Simulation summary

Task: estimate the DFT (r2SCAN) result for PdPt2Ag4 [No. 166].
Answer: permittivity at 633 nm (ε1) -7.8 and permittivity at 633 nm (ε2) 15

Q: What does DFT (r2SCAN) give for Lu [R-3m]?
A: The permittivity at 633 nm (ε1) is -0.79 and the permittivity at 633 nm (ε2) is 19.

Task: estimate the DFT (r2SCAN) result for Ir5ZnGa4 [P4/mmm].
Answer: permittivity at 633 nm (ε1) 1.8 and permittivity at 633 nm (ε2) 17

Q: What does DFT (r2SCAN) give for MnNi2InN [P4/mmm]?
A: The permittivity at 633 nm (ε1) is 3.8 and the permittivity at 633 nm (ε2) is 16.

Q: What does DFT (r2SCAN) give for LaBi2O4Te [No. 123]?
A: The permittivity at 633 nm (ε1) is 4.2 and the permittivity at 633 nm (ε2) is 0.74.

Q: What does r2SCAN+rVV10 give for In4GeS3 [No. 59]?
A: The permittivity at 633 nm (ε1) is 6.1 and the permittivity at 633 nm (ε2) is 8.8.

Task: estimate the DFT (r2SCAN) result for SrIn2Sn6 [Cmmm].
Answer: permittivity at 633 nm (ε1) -24 and permittivity at 633 nm (ε2) 24

Q: What does DFT (r2SCAN) give for La2ZrIr4Ga3 [No. 115]?
A: The permittivity at 633 nm (ε1) is 5.1 and the permittivity at 633 nm (ε2) is 17.

Task: estimate the DFT (r2SCAN) result for MgCuSn2P4 [No. 82].
Answer: permittivity at 633 nm (ε1) 10 and permittivity at 633 nm (ε2) 1.7

Q: What does DFT (r2SCAN) give for Ti4CON2 [No. 10]?
A: The permittivity at 633 nm (ε1) is -8.1 and the permittivity at 633 nm (ε2) is 9.3.

Task: estimate the DFT (r2SCAN) result for Y2Ru2Al [No. 71].
Answer: permittivity at 633 nm (ε1) 1.6 and permittivity at 633 nm (ε2) 16

Task: estimate the DFT (r2SCAN) result for Ba5Pd6Ge6 [Im-3m].
Answer: permittivity at 633 nm (ε1) 9.5 and permittivity at 633 nm (ε2) 13

Q: What does DFT (r2SCAN) give for PdRhTe [No. 62]?
A: The permittivity at 633 nm (ε1) is -2.7 and the permittivity at 633 nm (ε2) is 21.

Q: What does DFT (r2SCAN) give for VFe2Zn [No. 225]?
A: The permittivity at 633 nm (ε1) is 9.1 and the permittivity at 633 nm (ε2) is 23.

Task: estimate the DFT (r2SCAN) result for NiAsP [No. 198].
Answer: permittivity at 633 nm (ε1) 22 and permittivity at 633 nm (ε2) 33

Q: What does DFT (r2SCAN) give for Ba3Mg7In2 [No. 10]?
A: The permittivity at 633 nm (ε1) is -6.0 and the permittivity at 633 nm (ε2) is 16.

Task: estimate the DFT (r2SCAN) result for Pt2Cu5 [No. 12].
Answer: permittivity at 633 nm (ε1) -10 and permittivity at 633 nm (ε2) 19

Task: estimate the DFT (r2SCAN) result for Sc3NiC4 [No. 71].
Answer: permittivity at 633 nm (ε1) -1.9 and permittivity at 633 nm (ε2) 12

Q: What does DFT (r2SCAN) give for NbMn [No. 221]?
A: The permittivity at 633 nm (ε1) is 19 and the permittivity at 633 nm (ε2) is 49.

Q: What does DFT (r2SCAN) give for ScRuSn [No. 63]?
A: The permittivity at 633 nm (ε1) is 6.7 and the permittivity at 633 nm (ε2) is 21.

Q: What does DFT (r2SCAN) give for PdIn2 [Fddd]?
A: The permittivity at 633 nm (ε1) is -11 and the permittivity at 633 nm (ε2) is 19.

Task: estimate the DFT (r2SCAN) result for Ta3Fe [No. 223].
Answer: permittivity at 633 nm (ε1) -12 and permittivity at 633 nm (ε2) 36

Q: What does DFT (r2SCAN) give for RuRh4Pt4 [No. 139]?
A: The permittivity at 633 nm (ε1) is -30 and the permittivity at 633 nm (ε2) is 31.

Task: estimate the DFT (r2SCAN) result for NdCuIn [No. 189].
Answer: permittivity at 633 nm (ε1) 3.8 and permittivity at 633 nm (ε2) 19